gas-phase dissociation Sn(OH)(iPr-amd)⁻ → Sn(iPr-amd) + OH⁻, iPr-amd: N,N'-diisopropylacetamidinato by ωB97M-V//ωB97X-D3(BJ) (remark: not checked against measurements; the ion is at best metastable; a dipole-bound anion wouldn't show in this basis) -> E_diss at 0 K 2.18 eV
Ga-Zn-O in the amorphous phase (Ga:Zn at. ratio 5:1), Ga atom (bonded to 5 O; 3.85 Å from the defect) at an O vacancy holding one H (charge +1; as H on metal; the missing O was bonded to 2 Ga and 1 Zn; nearest metals Ga at 2.0 Å, Ga at 2.0 Å, Zn at 2.6 Å, Ga at 3.1 Å and Ga at 3.3 Å) by r2SCAN meta-GGA (remark: such values missed their lab check; a learned potential made the glass) -> ⁷¹Ga NMR quadrupolar coupling parameter C_Q -7.9 MHz, EFG tensor asymmetry 0.20
Nb in place of one Mo atom 3.1 Å below the Si-terminated tetragonal MoSi2(112) surface by BEEF-vdW on rescaled rev-vdW-DF2 geometries (remark: the same calculation in rev-vdW-DF2 missed its lab check on pure metals) -> substitution energy of Nb for Mo relative to bulk Nb and bulk Mo 0.23 eV, ΔE_seg (this site minus the equivalent site at 5.0 Å depth) -0.06 eV
dissociation of adsorbed Al(C₂H₅)₃ into adsorbed Al(C₂H₅)₂ and C₂H₅ on the Al/Rh-terminated RhAl(110) surface bearing 3.0 CH₂CHCH₂ per nm², in-plane cell area 1.01 nm² by optB88-vdW//rev-vdW-DF2 (remark: the same calculation in rev-vdW-DF2 missed its lab check on clean surfaces' barriers; it may split as it lands; the barrier may be too high, as the path starts above the reactants' lowest state; no saddle was found on the path) -> E_max(proposed path) − E(adsorbed reactant) 0.52 eV